DFT results

- Ni₂Pd₄Si₃ in #38: MACE-MPA-0 (machine-learned potential) bulk modulus 169 GPa
- Al₂Ga₄N₅P in #156, Va_N× (site 5 of 5), 36-atom simulation cell, with respect to the elemental phases: PET-OMat-S (machine-learned potential) formation energy 4.36 eV
- ordered Sc₀.₅In₀.₅N(010) in #65, 11.5 Å thick: PBE ionization potential 3.83 eV
- Mg2Zn2Sn3GeO12 in R3: MACE-MPA-0 (machine-learned potential) elastic Debye temperature 479.9 K